Simulation summary

compound & space group & functional & result \\
\hline
BeHgGeSe4 & I-4 & mBJ & theoretical smallest direct gap 1.677 eV \\
In2SbAsS6 & Pmn21 & r2SCAN meta-GGA & electron effective mass 0.55 electron masses \\